Simulation summary

[B3LYP-D4/C-PCM with no outer waters] [In(C4H13N3)(H2O)3]³⁺ in aqueous solution, distorted octahedral, singlet, ligand bound by 3 amine N; ligand, in any protonation state: diethylenetriamine: shortest bond length from In to the ligand's amine N = 2.248 Å, longest bond length from In to the ligand's amine N = 2.282 Å, length of the shortest In–OH₂ bond = 2.224 Å, longest In–water bond distance = 2.262 Å